Simulation summary

| Formula | Space group | Case | Method | Remark | Result |
|---|---|---|---|---|---|
| MnFeCo₂ | Imm2, No. 44 | (010) slab, 6.0 Å film | PBE | - | density of states within about 0.2 eV of the Fermi level 1.029 states/eV per atom; spin polarisation near the Fermi level -36.98 %; largest spin moment on one atom 3.430 μB |
| Hf2Pd | I4/mmm | (100) surface, 4.9 Å film | PBEsol | - | density of states within about 0.2 eV of the Fermi level 1.000 states/eV per atom |
| Y₂CO | R-3m, No. 166 | (10-10) slab, 4.0 Å film | r2SCAN | - | density of states within about 0.2 eV of the Fermi level 0.377 states/eV per atom |
| ε-Au₃In | - | (100) slab, 4.7 Å film | revPBE+D3 | - | density of states within about 0.2 eV of the Fermi level 0.302 states/eV per atom |
| TaTiRu₂ | - | (110) slab, about 9 Å thick | r2SCAN | - | density of states within about 0.2 eV of the Fermi level 0.655 states/eV per atom |
| Ru₂Pt | Immm, No. 71 | (001) slab, 16.5 Å film | r2SCAN+D3(BJ)-ATM | - | density of states within about 0.2 eV of the Fermi level 1.282 states/eV per atom |
| Cu₂PBr | R3m, No. 160 | (11-20) slab, 5.5 Å film | PBE | doubtful: the cells may differ in a second way, such as a distortion that only some of them made, so their differences needn't come from the stated change | density of states within about 0.2 eV of the Fermi level 0.289 states/eV per atom |
| lonsdaleite-type Sn | - | (0001) slab, 15.1 Å film, hydrogen-capped | LDA | - | density of states within about 0.2 eV of the Fermi level 0.026 states/eV per atom; surface energy relative to the bulk and H2 molecules 0.355 J/m² |
| BaFe₂S₄ | I4/m, No. 87 | - | r2SCAN+rVV10 | - | density of states within about 0.2 eV of the Fermi level 0.605 states/eV per atom |
| SrBi₃ | Pm-3m, No. 221 | - | vdW-DF-cx | doubtful | density of states within about 0.2 eV of the Fermi level 0.480 states/eV per atom; mean Fermi velocity 9.312 10⁵ m/s |
| Fe3Ga | - | (111) film, about 8 Å thick, with Pt for the outermost Fe | PBE | - | density of states within about 0.2 eV of the Fermi level 0.696 states/eV per atom; spin polarisation near the Fermi level -37.64 %; largest spin moment on one atom 2.594 μB |
| Ta₂CS | R-3m, No. 166 | (11-20) slab, 8.1 Å film | PBE | - | density of states within about 0.2 eV of the Fermi level 0.474 states/eV per atom |
| HfPdSi | - | (001) slab, about 11 Å thick, with Ta for the outermost Si | LDA | - | density of states within about 0.2 eV of the Fermi level 0.930 states/eV per atom |
| WFeCo2P2 | Pmn21 | (100) surface, 7.2 Å film | PBE | - | density of states within about 0.2 eV of the Fermi level 0.998 states/eV per atom; spin polarisation near the Fermi level -16.34 %; largest spin moment on one atom 2.064 μB |
| Au₂InSn | Pmn2₁, No. 31 | - | PBE | - | density of states within about 0.2 eV of the Fermi level 0.370 states/eV per atom |
| Mg₂MnB₆ | C2/m, No. 12 | - | PBEsol | - | density of states within about 0.2 eV of the Fermi level 0.329 states/eV per atom; spin polarisation near the Fermi level 1.46 %; largest spin moment on one atom 2.330 μB |
| VMnAlB₂ | Amm2, No. 38 | (010) slab, 8.7 Å film | PBE | doubtful | density of states within about 0.2 eV of the Fermi level 0.762 states/eV per atom |
| PdAu | P2/m, No. 10 | (001) slab, 11.5 Å film | PBEsol | doubtful | density of states within about 0.2 eV of the Fermi level 0.802 states/eV per atom |
| Zr₂Zn | - | (100) slab, about 8 Å thick | WC | - | density of states within about 0.2 eV of the Fermi level 1.183 states/eV per atom |
| Ti₂HfCN₂ | Immm, No. 71 | (001) slab, 13.9 Å film | PBE | - | density of states within about 0.2 eV of the Fermi level 0.405 states/eV per atom |
| PtPdSn8 | C222 | (100) surface, 9.8 Å film | PBE | - | density of states within about 0.2 eV of the Fermi level 0.406 states/eV per atom |
| Ca₂CuO₂Cl₂ | I4/mmm, No. 139 | (100) slab, 9.5 Å film | AM05 | - | density of states within about 0.2 eV of the Fermi level 0.226 states/eV per atom |
| TaW | Cmmm, No. 65 | (010) slab, 6.9 Å film | PBEsol | - | density of states within about 0.2 eV of the Fermi level 0.865 states/eV per atom |
| La₂TeI₂ | R-3m, No. 166 | 2D slab, 1 layer | revPBE+D3(BJ) | - | density of states within about 0.2 eV of the Fermi level 0.476 states/eV per atom |
| B19 MoIr | - | (001) slab, 19.2 Å film | vdW-DF-cx | - | density of states within about 0.2 eV of the Fermi level 0.801 states/eV per atom |
| ZrGeSi | C2/c, No. 15 | (001) slab, 11.3 Å film | PBEsol | - | density of states within about 0.2 eV of the Fermi level 0.480 states/eV per atom |
| TiAgAl2 | P4/mmm | (110) surface, 10.2 Å film | WC | - | density of states within about 0.2 eV of the Fermi level 0.650 states/eV per atom |
| In3AuSn | Cm | (010) surface, 7.0 Å film | PBEsol | - | density of states within about 0.2 eV of the Fermi level 0.410 states/eV per atom |
| MgCuAl₂ | Cmcm, No. 63 | (001) slab, 7.0 Å film | r2SCAN | - | density of states within about 0.2 eV of the Fermi level 0.371 states/eV per atom |
| Fe₂Si | I4/mmm, No. 139 | - | WC | - | density of states within about 0.2 eV of the Fermi level 0.781 states/eV per atom; mean Fermi velocity 2.812 10⁵ m/s; spin polarisation near the Fermi level 31.95 %; largest spin moment on one atom 1.127 μB |
| Nb2C | P-3m1 | (11-20) surface, 6.2 Å film | PBE | - | density of states within about 0.2 eV of the Fermi level 0.853 states/eV per atom |
| BaCu2As2 | - | (101) film, about 8 Å thick (on the ordered crystal's own axes) | LDA | - | density of states within about 0.2 eV of the Fermi level 0.477 states/eV per atom |